First-principles data

Experiment gives HfCl4 (P2/c) a formation enthalpy of -991.9 kJ/mol, or -2.056 eV/atom (298 K). According to vdW-DF-cx, HfCl4 (P2/c) has an enthalpy of formation of -2.12 eV atom⁻¹.
At the PBE level, TaNb3BiAsP2 (Pmm2) ((1,1) superlattice) (remark: doubtful: it includes the strain energy of another functional's geometry) shows an enthalpy of formation of -0.46 eV atom⁻¹.